Computed values

C10H16BrN3 (space group No. 9) by r²SCAN+rVV10 -> single-crystal elastic constant C11 12.5 GPa, single-crystal elastic constant C12 9.9 GPa, single-crystal elastic constant C13 9.5 GPa, single-crystal elastic constant C22 13.1 GPa, single-crystal elastic constant C23 10.1 GPa, single-crystal elastic constant C33 24.0 GPa
C12H14N6O (space group Cc) by r²SCAN+rVV10 -> atomic volume 9.3 Å^3/atom
PtPdRhRu (space group No. 99) by r2SCAN meta-GGA -> plasma frequency 6.71 eV, r.m.s. Fermi speed 5.25 ×10⁵ m/s, resistivity–mean free path product (ρλ) 6.01 ×10⁻¹⁶ Ω m², smallest principal plasma frequency 5.41 eV, highest plasma frequency ω_p in any direction 7.27 eV, resistivity scaling figure of merit ρλ for the best axis 5.01 ×10⁻¹⁶ Ω m²
InZnPtNi (space group No. 216) by r2SCAN meta-GGA -> Ni 3d orbital occupancy per atom 9.0, centroid of the occupied Ni 3d PDOS (E_F = 0) -1.51 eV, Pt 5d orbital occupancy per atom 9.2, centroid of the occupied Pt 5d PDOS (E_F = 0) -3.75 eV, Zn 3d orbital occupancy per atom 10, centroid of the occupied Zn 3d PDOS (E_F = 0) -7.58 eV
Na3Zn2SbO6 (space group C2/m) by r²SCAN shifted to the HSE06 gap -> RI (long-wavelength limit) 1.80, optical permittivity ε_opt 3.24, optical constant n at 589 nm 1.83, long-wavelength Δn 0.068, birefringence (λ = 589 nm) 0.073, Abbe's number 41
Rh2PrB2C (space group No. 139) by r2SCAN meta-GGA -> Pr 5d orbital occupancy per atom 1.8, centroid of the occupied Pr 5d PDOS (E_F = 0) -2.98 eV, Rh 4d orbital occupancy per atom 8.2, centroid of the occupied Rh 4d PDOS (E_F = 0) -2.51 eV, B 2p orbital occupancy per atom 2.4, centroid of the occupied B 2p PDOS (E_F = 0) -4.30 eV
CuAu8Zn2 (space group C2/m) by r2SCAN meta-GGA -> imaginary part of the dielectric constant due to interband transitions at 3 eV 7.7, imaginary part of the dielectric constant due to interband transitions at 5 eV 4.7
Ga2ScLa2 (space group No. 12) by r2SCAN meta-GGA -> single-crystal elastic constant C44 38.1 GPa, single-crystal elastic constant C55 23.9 GPa, single-crystal elastic constant C66 40.4 GPa, single-crystal elastic constant C15 -7.8 GPa, single-crystal elastic constant C25 2.1 GPa, single-crystal elastic constant C35 -2.9 GPa